## orthorhombic Hf₂Zr₄AgHg (211) surface in Pmmm, orthorhombic
r²SCAN+rVV10 results
work function: 3.7 eV

## NbRh in P4/mmm, (101) surface
DFT (r2SCAN) results
work function: 4.5 eV

## D03 TaW₃ (331) surface
DFT (r2SCAN) results
work function: 4.4 eV

## monoclinic Pd₅Sb₃ (011) surface in C2/c, monoclinic
DFT (r2SCAN) results
work function: 4.7 eV